Simulation summary

rhombohedral Hg2Zn3S5 (R3m, no. 160) / vdW-DF3-opt1 / volume 22 Å³/atom
orthorhombic Cr2Mn (Cmcm, no. 63) / HSE06 / volume 11 Å³/atom
BeMg3SeTe3 (P3m1) / PET-MAD-S 1.6 (machine-learned potential) / volume 29 Å³/atom
ScGe (P21/m) / r2SCAN+SOC / volume 19 Å³/atom